First-principles data

crystal & space group & case & method & remark & result \\
\hline
As3 Bi1 & R$\bar{3}$m, #166 & - & HSE06 & - & D(E) averaged from about 0.4 eV below to about 0.4 eV above E$_F$ 0.150 states/eV per atom \\
La3IrNi2Zn3 & P-62m & - & PBEsol & - & lowest zone-center optical phonon frequency (negative if imaginary) 58.83 cm-1 \\
(11$\bar{2}$0) Al1 Fe1 Mn1 Mo1 V1 surface & R3m, #160 & film thickness 4.1 Å & PBEsol & - & workfunction 4.69 eV \\
Y2CoAl & P4/mmm & - & PBEsol & without LO-TO splitting & highest-frequency Γ mode without LO–TO splitting 243 cm-1 \\
ordered VCl$_{1.5}$Br$_{1.5}$ & P$\bar{6}$2m, #189 & Cd substituting for vanadium, substitution level 1/6 & MACE-MPA-0 (machine-learned potential) & doubtful: it includes the strain energy of another functional's geometry & substitution energy 1.08 eV \\
Ag3 Sn1 Sr2 Zn4 & C222, #21 & Ni substituting for Zn (site 1 of 3), substitution level 1/12 & SG4 & - & D(E) averaged from about 0.4 eV below to about 0.4 eV above E$_F$ 0.463 states/eV per atom \\
C2 Cu1 Sb1 Sc4 & P$\bar{6}$m2, #187 & neutral antisite Sb on the Cu sublattice, supercell size: 32 atoms, reference: pure elements & PBEsol & - & formation energy E$_f$ -2.12 eV \\
(11$\bar{2}$0) Cd2 S1 Se2 Zn1 surface & P3m1, #156 & film thickness 8.3 Å & HSE06 & - & nearest-neighbor distance averaged over all atoms 2.454 angstrom; slab thickness between the outermost nuclei 6.994 angstrom; minimum atomic pair distance r$_{min}$ 2.268 angstrom \\
In4GaP5 & I-4 & (100) surface, 13.7 Å film & optB88-vdW & doubtful: it includes the strain energy of another functional's geometry & γ$_{surf}$ 0.96 J/m^2 \\
(11$\bar{2}$0) Al4 N3 P1 surface & P3m1, #156 & film thickness 4.9 Å & optB88-vdW & - & ionization energy 5.34 eV \\
S8 Ta2 V1 W1 & P3m1, #156 & - & HISS & - & maximum atom-resolved spin moment 1.207 μ_B \\
rhombohedral LaCuO$_3$ & - & Y substituting for La, substitution level 1/8 & PBEsol & - & D(E) averaged from about 0.4 eV below to about 0.4 eV above E$_F$ 0.265 states/eV per atom \\